Calculated properties

Formula & Case & Functional & Remark & Isotropic ¹⁷O hyperfine coupling a [MHz] & Axial ¹⁷O hyperfine coupling b (A∥ = a + 2b) [MHz] & Quadrupole coupling eQVzz/h of ¹⁷O [MHz] & Net spin on the atom (in its Voronoi cell) [electrons] \\
\hline
monoclinic HfO2 & Se_O, charge +3, spin 1/2, on the O site with 3 Hf at a mean 2.08 Å, about C1 symmetry, nucleus: O with 4 Hf at 2.15 to 2.32 Å, 2.94 Å from the atom with the most spin & PBEsol on HSE06 geometries & this charge is never the stable one & -2.91 & -2.73 & -0.76 & 0.018 \\